Computed values

At the GGA-PBEsol level, V_{Ta}× (next to 14 Ta) in rhombohedral MoTa₇ (R3̄m) (32-atom cell, Mo-rich) shows a formation energy of 3.5 eV. According to r²SCAN, the (100) surface of Co4Ni5 (I4/mmm) (11.0 Å film) has a mean distance to the nearest neighbour of 2.397 Å, a distance between the film's outermost nuclei of 9.728 Å and a shortest distance between two atoms of 2.307 Å. According to HLE17, cubic AgNiMg₂ (Fm3̄m) has a density of states within about 0.2 eV of the Fermi level of 0.389 states/eV per atom and a mean Fermi velocity of 9.173 10⁵ m/s. At the HSE level, V_{In}× (site 2 of 3) in tetragonal In₇Rh₅ (I4mm) (36-atom cell) shows a density of states within about 0.4 eV of the Fermi level of 0.431 states/eV per atom. At the WC level, monoclinic LiKRbAs (P2₁/m) (remark: doubtful: it includes the strain energy of another functional's geometry) shows a formation energy of -0.4 eV per atom. According to GGA-PBEsol, LaMn6Sn4Ge2 (P6/mmm) has a volume of 16 Å³ per atom. According to r²SCAN, V_{Ge}× in triclinic ZnSr₂GeN (P1̄) (30-atom cell) has a density of states within about 0.4 eV of the Fermi level of 0.188 states/eV per atom. According to HSE, V_{Hf}× in rhombohedral SnHfS₂ (R3̄m) (36-atom cell) has a density of states within about 0.4 eV of the Fermi level of 0.292 states/eV per atom. At the GGA-PBEsol level, BaRu2O8 (C2/m) shows a formation energy of -1.2 eV per atom. At the BLYP level, monoclinic PbCdKCsO₄ (P2/m) (remark: doubtful: it includes the strain energy of another functional's geometry) shows an energy of mixing from K2CdPbO4 and Cs2CdPbO4 in the P2/m structure of 35.71 meV/atom. At the MS-B86bl level, Pt substituting for Ag in LaYAg2 (Fm-3m) (1 in 16) (remark: doubtful: it includes the strain energy of another functional's geometry) shows a substitution energy of -1.7 eV. According to r²SCAN, monoclinic Ag₅Pt₇ (1 0 0) (P2/m) (11.9 Å film) has a surface energy of 1.7 J/m². At the HSE12 level, the (110) surface of Pd4In3Al (P4/mmm) (6.6 Å film) shows a density of states within about 0.2 eV of the Fermi level of 0.411 states/eV per atom. At the HISS level, Al substituting for Ga in Ti3Cu2Ga (P4/mmm) (1 in 4) shows a density of states within about 0.4 eV of the Fermi level of 0.718 states/eV per atom. According to optB88-vdW, Clᵢ× in monoclinic AlSCl (P2₁/m) (48-atom cell, from the pure elements) (remark: doubtful: it includes the strain energy of another functional's geometry) has a formation energy of 0.8 eV. At the vdW-DF-C09 level, HfP2O6Cl2 (P-3m1) (remark: doubtful: it relaxed to a cell whose proportions differ from the given one's by over 8%) shows a volume of 15 Å³ per atom. According to PET-OMat-S (machine-learned potential), As_{S} in rhombohedral In₄HgP₄S (R3m) (1 in 4) has a substitution energy of 1.2 eV. At the HSE level, cubic InNiPtHf (1 1 0) (F4̄3m) (4.5 Å film) shows a density of states within about 0.2 eV of the Fermi level of 0.648 states/eV per atom. At the rVV10 level, triclinic Nb₂Hf₂SeS₃Te₄ (P1) shows an energy of mixing from HfNbSe2Te2 and HfNbS2Te2 in the Cm structure of 4.907 meV/atom. According to HSE, the (001) surface of K2TlCl3 (Immm) (13.3 Å film) has a surface energy of 0.3 J/m². At the HSE level, Sc8C4S2TeSe (Imm2) shows a volume of 16 Å³ per atom. According to GGA-PBEsol, Mg_{Ir}× in tetragonal Ir₄Mg₈Sr (I4/mmm) (52-atom cell, from the pure elements) (remark: doubtful) has a formation energy of 0.5 eV. At the MACE-MPA-0 (machine-learned potential) level, La3Pt4Ge2 (C2/m) shows a bulk modulus of 80 GPa. At the SevenNet-l3i5 (machine-learned potential) level, a neutral Pt interstitial in Pt2PdF9 (P321) (36-atom cell, from the pure elements) shows a formation energy of 1.8 eV.